Calculated properties

Task: estimate the PBEsol on HSE06 geometries result for a Ca–N defect pair (Ca_{Ga}–N_{O}) in β-Ga2O3 (charge +3, spin 1/2, on the O site with 3 Ga at a mean 1.91 Å and the Ga site with 6 O at a mean 2.00 Å, about C1 symmetry, nucleus: O with 1 N at 1.36 Å and 2 Ga at 2.02 to 2.15 Å, 1.36 Å from the atom with the most spin).
Answer: Fermi contact hyperfine coupling a_iso of ¹⁷O -11.1 MHz, anisotropic part b of the ¹⁷O hyperfine interaction (A∥ = a_iso + 2b) -22.4 MHz and Voronoi spin population of the atom 0.128 electrons

Task: estimate the r2SCAN meta-GGA result for a Hf–vacancy defect pair (Hf_{Ge}–v_{O}) in alpha-quartz GeO2 (energetically preferred configuration in each charge state) (remark: not checked against measurements).
Answer: lowest eigenvalue of the elastic dipole tensor in charge state +2, with the Fermi level at the VBM (positive for lattice expansion) -3.1 eV, intermediate principal component of the defect elastic dipole in charge state +2, Fermi energy at the valence-band maximum, positive for a defect that expands the host 0.7 eV and elastic dipole tensor, max. principal value (q = +2, EF at VBM, > 0 for expansion) 10.8 eV

Task: estimate the DD-r2SCAN result for an oxygen–zinc divacancy (v_{O}–v_{Zn}) in B4 ZnO (total magnetic moment 1 μB for q = +1 and 0 μB for q = 0).
Answer: (+1/0) CTL above the VBM 0.96 eV and (+1/0) CTL below the CBM 2.39 eV

Task: estimate the LAK with a full core hole on r2SCAN geometries result for an O atom (neighbours In at 2.06 Å (which has 6 O), In at 2.10 Å (5 O), In at 2.15 Å (6 O)) in amorphous In-Zn oxide (In:Zn = 2:1) (defect-free, quenched sample 1, 1 eV broadening, energy scale calibrated to ZnO's measured peak) (remark: not checked against measurements; a learned potential made the glass).
Answer: X-ray absorption cross-section σ at O K-edge peak 1 of 3 0.96 Mb, O K-edge absorption cross section at the 2nd of 3 peaks 0.63 Mb and maximum cross-section of the 3rd of 3 peaks in the O K-edge absorption spectrum 0.62 Mb

Task: estimate the r2SCAN meta-GGA result for decohesion between adjacent (10-10) planes in Al3Ir (P63/mmc) (Na3As structure type, cut within an atomic plane whose atoms are divided between the two surfaces, both surfaces Al-terminated) (remark: this cut was chosen for its relaxed work, and a flat one may break fewer bonds).
Answer: cleavage stress σ at an opening of 0.15 Å (unrelaxed) 12.8 GPa, cleavage stress σ at an opening of 0.3 Å (unrelaxed) 18.8 GPa, cleavage stress σ at an opening of 0.45 Å (unrelaxed) 20.7 GPa, cleavage stress σ at an opening of 0.6 Å (unrelaxed) 20.2 GPa, cleavage stress σ at an opening of 0.8 Å (unrelaxed) 17.8 GPa and cleavage stress σ at an opening of 1.05 Å (unrelaxed) 12.5 GPa

Q: What does ωB97M-V//ωB97X-D3(BJ) give for the product complex of the gas-phase reaction Ru(cyclo[CHCHCHCHN])(EtCp) + Si(OH)3(Si(OH)3) → Ru(Si(OH)3)(EtCp) + Si(OH)3(cyclo[NCHCHCHCH]) (singlet; second reactant: a molecular model of an oxygen vacancy, which is an Si-Si bond; surface modeled: silica) (remark: not checked against measurements)?
A: The enthalpy relative to the separated reactants at 298 K is -89.8 kJ mol⁻¹.

Q: What does transition-state theory with Eckart tunneling on PBE0-D3(BJ)//ωB97X-D3(BJ) give for the protonolysis reaction SiBr4(g) + CH3SH(g) → SiBr3SCH3(g) + HBr(g) (remark: the same calculation in ωB97M-V missed its lab check on rates; part of the path wasn't followed, so the barrier may be higher)?
A: The log₁₀[k∞(100 °C)/(cm³ molec⁻¹ s⁻¹)] is -27.2, the log₁₀[k∞(200 °C)/(cm³ molec⁻¹ s⁻¹)] is -24.5, the log₁₀[k∞(300 °C)/(cm³ molec⁻¹ s⁻¹)] is -22.7 and the log₁₀[k∞(400 °C)/(cm³ molec⁻¹ s⁻¹)] is -21.3.

Q: What does r2SCAN+rVV10 give for polar orthorhombic (Pca21) HfO2 with Sr on 3.12% of the cation sites and Nb on 6.25% of the cation sites (stress-free, one quasi-random Hf29Nb2SrO64 cell, single domain, axis 1 the long one and 3 along the polarization as counted from fluorite) (remark: not checked against measurements)?
A: The elastic stiffness constant C11 is 386 GPa, the elastic stiffness constant C22 is 401 GPa, the elastic stiffness constant C33 is 385 GPa, the elastic stiffness constant C23 is 131 GPa, the elastic stiffness constant C13 is 114 GPa and the elastic stiffness constant C12 is 151 GPa.

Q: What does LAK on r2SCAN geometries give for an O atom (bonded to 1 In and 3 Zn; 3.98 Å from the defect) at interstitial H (charge -1; as a hydroxyl; nearest metals Zn at 2.5 Å, Zn at 2.6 Å, Zn at 2.7 Å, Zn at 2.7 Å and In at 2.9 Å) in indium zinc oxide (amorphous, 1 In per 3 Zn) (remark: such values missed their lab check; a learned potential made the glass; it may ionize in a larger cell; metals trap two of the electrons, and in HSE06 such forms are almost never as stable as charge +1; includes a lasting rearrangement of the glass)?
A: The ¹⁷O quadrupole coupling constant (C_Q) is -1.95 MHz.

Q: What does harmonic transition-state theory on RPBE//rev-vdW-DF2 give for Ta(CH3)3Cl2(a) → Ta(CH2)(CH3)2Cl2(a) + H(a) on Si-terminated TaSi2(10-12) predosed to a coverage of 6.5 I atoms/nm² (1.53 nm² surface supercell) (remark: the surface itself rearranges; an adsorbed state may be short-lived; the layer rearranges into a higher form than its reference, and a lower one may exist; the search may have missed a lower arrangement of the layer; may be too fast, as any rise to the separated fragments isn't counted; the reactant is unbound in this method, so this means little)?
A: The lg(k_fwd/s⁻¹) at 200 °C is -27.2, the lg(k_fwd/s⁻¹) at 300 °C is -20.6 and the lg(k_fwd/s⁻¹) at 400 °C is -16.0.

Q: What does HSE06 hybrid DFT give for F on O's site next to Mg on Ti's site in rutile TiO2 (P42/mnm) (charge 0, spin 1/2, about C1 symmetry, nucleus: O with 1 Mg at 2.06 Å and 2 Ti at 2.06 to 2.11 Å, with the most spin) (remark: this charge is never the stable one)?
A: The ¹⁷O HFC principal value Aii (lowest in magnitude) is 80.3 MHz, the intermediate-magnitude principal value of the ¹⁷O hyperfine tensor is 81.7 MHz, the largest-magnitude principal value of the ¹⁷O hyperfine tensor is -309 MHz and the core spin-polarisation contribution to A_iso(¹⁷O) is 111 MHz.

Task: estimate the r2SCAN meta-GGA result for a Ga atom (bonded to 4 O and 1 H; to 4 O without the defect; 1.76 Å from the defect) at interstitial H (charge -1; as H on metal; nearest metals Zn at 1.7 Å, Ga at 1.8 Å, Zn at 2.6 Å, Ga at 2.7 Å and Zn at 2.7 Å) in gallium zinc oxide (amorphous, 1 Ga per 1 Zn) (remark: not checked against measurements; a learned potential made the glass; usually not the lowest form at this charge; without the cell's charged background, about 0.2 eV higher per unit of positive charge; with the core hole its sign may differ).
Answer: initial-state ΔBE(Ga 1s) vs. the Ga mean in the defect-free film 0.21 eV and initial-state contribution to the Ga 1s binding energy shift, referenced to the same atom with no defect present -0.48 eV

Task: estimate the HSE06 on r2SCAN geometries result for a Zn atom (bonded to 4 O at 1.94 to 2.17 Å) in amorphous In-Ga-Zn oxide (In:Ga:Zn = 5:1:6) (defect-free, quenched sample 7) (remark: such values missed their lab check; a learned potential made the glass; the sign means little, as η is near 1).
Answer: ⁶⁷Zn NQCC (C_Q) 25.6 MHz

Q: What does DD-PBE0 on HSE06 geometries give for a Fe–Li defect pair (Fe_{Ga}–Li_{Ga}) in α-GaN (charge -1, spin 3, about Cs symmetry, nucleus: Fe with 4 N at 1.88 to 2.00 Å, part of the defect and with the most spin) (remark: a state with opposed spins is lower; not HSE06's ground state)?
A: The Voronoi spin population of the atom is 4.042 electrons.

Q: What does rev-vdW-DF2 give for the band of the antisymmetric C-H stretch of CH2 bonded to C and N (one mode per cell) at the reacting site after the step O-H* + SiMe3(NEt2) → O-SiMe2(NEt2)* + CH4 on alpha-cristobalite SiO2 (101) surface carrying 4.9 × 10¹⁴ single silanols/cm² (1.6 nm² supercell) (remark: such values missed their lab check in r2SCAN+rVV10; the product may have lower forms)?
A: The harmonic frequency is 2980 cm⁻¹.

Q: What does DFT (PBEsol) give for 1L Al2Se2Te (α-In2Se3 prototype, bottom→top Se-Al-Te-Al-Se) (in a form that is polar, but stacked as AbBaC, on its own relaxed lattice) (remark: not checked against measurements; the gap closes away from the polar form, so it's sensitive to the k-mesh)?
A: The ΔE relative to the polar phase is -11.68 meV per 5-atom cell.

Q: What does r2SCAN with HSE06 band edges give for a Si-for-N substitution (Si_{N}) in Al3YN4 (Cm) (ordered alloy, 2a site coordinated by 4 Al at an average distance of 2.02 Å, under the growth conditions most favorable for this defect, Δμ_Si = -0.2 eV and Δμ_N = -2.3 eV relative to the elemental phases) (remark: a lower state may be missing; the host itself is unstable; the chemical potentials are unsure; an unsure finite-size correction; not checked against measurements)?
A: The ΔEf(q = +3) with the Fermi energy at the VBM is -3.01 eV.

Q: What does optB86b-vdW give for monolayer HfSe2 supported by a polar CuBiP2Se6 monolayer (√3×√3 on 1×1 coincidence cells with 30° rotation, polar layer strained, dipole flipped from away from HfSe2 to toward it) (remark: not checked against measurements)?
A: The change in the vacuum-to-vacuum electrostatic potential difference, Δ(φ_above − φ_below) is 0.628 V, the change in conduction band offset (HfSe2 CBM minus polar-layer CBM) is -0.344 eV and the change in the mean on-site electrostatic potential of HfSe2 referenced to that of the polar layer is 0.314 V.

Q: What does optB86b-vdW on r2SCAN geometries give for vacancy-mediated migration of Ru in Ag (Fm-3m) (replacing silver, with a silver-site vacancy as its partner) (remark: the same calculation in r2SCAN missed its lab check on differences between solutes)?
A: The activation energy of diffusion with equilibrium vacancies is 2.22 eV and the activation energy of diffusion at a fixed vacancy concentration is 1.27 eV.

Q: What does r2SCAN meta-GGA give for a F–vacancy defect pair (F_{O}–v_{Sc}) in cubic Sc2O3 (net charge -2, on the scandium lattice site with 6 Sc–O bonds of 2.12 Å) (remark: such values missed their lab check, which had only other elements)?
A: The scandium 2p initial-state core-level shift (CLS) in binding energy with respect to the pristine crystal, for the one atom with the lower value among 2 inequivalent types 2.5 Å from the center of the defect is -0.48 eV, the initial-state Sc 2p core-level shift (CLS, binding-energy scale) from pristine bulk for one atom in the shell 2.5 Å from the defect center, higher in value of the shell's 2 site classes is -0.30 eV, the initial-state Sc 2p BE shift vs. pristine bulk (one atom, 2.9 Å from defect center) is -0.17 eV, the initial-state Sc 2p BE shift vs. pristine bulk (one atom, 3.2 Å from defect center) is -0.74 eV, the initial-state Sc 2p BE shift vs. pristine bulk (one atom, 3.5 Å from defect center) is -0.75 eV and the average change in scandium 2p binding energy from its perfect-crystal value for 2 atoms 4.1 Å from the defect center (initial-state approximation) is -0.79 eV.

Q: What does r2SCAN+rVV10 give for the reaction H(g) + CH3* → CH4(g) (abstraction by a radical) at a surface C atom at a step's edge on otherwise H-terminated 4H-SiC(0001) with bilayer steps (C-H at a neighbouring site, 2.62 nm² periodic surface cell)?
A: The difference in zero-point energy between the transition state and the adsorbed state is 0.01 eV, the ZPE(TS) − ZPE(separated reactants) is 0.05 eV and the change in zero-point energy on adsorption, before reaction is 0.03 eV.

Q: What does LAK on r2SCAN geometries give for an O atom (bonded to 1 Ga and 3 Zn; to 1 Ga and 2 Zn without the defect; 3.97 Å from the defect) at interstitial H (charge +1; as a hydroxyl; nearest metals Ga at 2.3 Å, Ga at 2.6 Å, Ga at 2.7 Å, Ga at 3.1 Å and Ga at 3.3 Å) in amorphous Ga-Zn oxide (Ga:Zn = 2:1) (remark: such values missed their lab check; a learned potential made the glass; includes a lasting rearrangement of the glass; the sign means little, as η is near 1)?
A: The ¹⁷O quadrupole coupling constant (C_Q) is -3.22 MHz.

Task: estimate the r2SCAN meta-GGA result for polar o-ZrO2 co-doped with cation-site Sc (6.25%) and anion-site Cl (3.12%) (zero stress, one Zr30Sc2O62Cl2 SQS supercell, best unconstrained minimum-energy path found for switching 32 f.u.) (remark: not checked against measurements).
Answer: switching barrier Eb 43.2 meV per formula unit

Q: What does r2SCAN+rVV10 give for diamond(111), with one H on each top C atom, after replacing 18.3 H per nm² by Cl (surface unit cell of 0.88 nm²) (remark: a rebuilt layer, which a real surface needn't reach)?
A: The N_broken (back bonds, per cell) is 16.

Task: estimate the r2SCAN+rVV10 with HSE06 band edges result for an Er-for-Cd substitution (Er_{Cd}) in zinc-blende CdTe (F-43m) (Δμ_Er = 0 eV, Δμ_Cd = 0 eV, relative to the elemental phases) (remark: the guest's 4f shell is frozen; not checked against measurements).
Answer: ΔEf(q = +1) with the Fermi energy at the VBM -2.55 eV and formation energy with the Fermi level at midgap -1.76 eV

Q: What does r2SCAN+rVV10//rev-vdW-DF2 give for TiCpCl3 adsorbed on Si-terminated C54-TiSi2(111) precovered with 8.8 Si per nm² (1.82 nm² surface supercell) (remark: the same calculation in rev-vdW-DF2 missed its lab check on clean surfaces; the search may have missed a lower arrangement of the layer)?
A: The chemisorption or physisorption energy (negative if bound) is -0.68 eV.

Task: estimate the DFT (PBEsol) result for H diffusion along the Ir(111)/Ta-terminated WC-type TaN(0001) coincidence interface (near-coincidence 16:13 cell, rotated through 13.9°, TaN layer under 2.7% and 2.7% in-plane strain) (remark: the same calculation in r2SCAN missed its lab check; an idealized interface).
Answer: H interstitial migration barrier along [-101] 1.16 eV and H interstitial migration barrier along [1-21] 1.16 eV

Q: What does PBEsol on HSE06 geometries give for an Ag interstitial defect (Ag_{i}) in m-HfO2 (charge 0, spin 1/2, about C1 symmetry, nucleus: Ag with 3 O at 2.13 to 2.32 Å and 4 Hf at 2.57 to 2.83 Å, part of the defect and with the most spin) (remark: this charge is never the stable one)?
A: The Voronoi spin population of the atom is 0.207 electrons.

Task: estimate the r2SCAN+rVV10 with HSE06 band edges result for a Sb-for-Zn substitution (Sb_{Zn}) in ZnMgSe2 (P-4m2) (chemically ordered alloy, growth conditions giving the lowest formation energy, Δμ(Sb) = 0 eV, Δμ(Zn) = -1.18 eV with respect to elemental Sb and Zn) (remark: an unsure finite-size correction; not checked against measurements).
Answer: ΔEf(q = +3) with the Fermi energy at the VBM -0.44 eV

Task: estimate the r2SCAN meta-GGA result for Ta at the Σ3 (111)[1-10] symmetric tilt grain boundary of bcc W (solute swapped for a W atom 2.0 Å from the plane of the boundary, one per 0.70 nm² of boundary area) (remark: this method missed its lab check).
Answer: segregation energy relative to a substitutional site in bulk W (negative = favorable segregation) -0.01 eV

Q: What does r2SCAN with HSE06 band edges give for a Pt interstitial defect (Pt_{i}) in HfSiO4 (I41/amd) (atoms exchanged with reservoirs of the pure elements) (remark: a lower state may be missing; not checked against measurements)?
A: The formation energy with the Fermi level at midgap is 6.59 eV and the stable charge state q at midgap EF is 0.00 e.

Task: estimate the r2SCAN+rVV10//rev-vdW-DF2 result for the reaction Al(Me-amd)(C2H5)* → Al(C2H5)* + Me-amd* on Al/Cu-terminated η2-CuAl(001) (axes b < c < a) (Me-amd: N,N'-dimethylacetamidinate) (remark: the same calculation in rev-vdW-DF2 missed its lab check).
Answer: activation barrier relative to the adsorbed reactant 1.14 eV